Calculated properties

- MgSnSiO₅ (Amm2): DFT-PBE CBM effective mass 0.34 m_0